First-principles data

| crystal | symmetry | system | functional | result | lab value |
|---|---|---|---|---|---|
| CdCl2-type cadmium dibromide | #166 | free-standing 2D crystal, 2 layers | rev-vdW-DF2 | calculated smallest valence-to-conduction band gap at the same k-point 2.898 eV | bulk CdBr2 (R-3m): band gap = 4.47 eV |
| (10-11) hexagonal diamond elemental silicon surface | #194 | 10.3 Å film, hydrogen-capped | DFT-HSE06 | electron affinity χ 3.56 eV | - |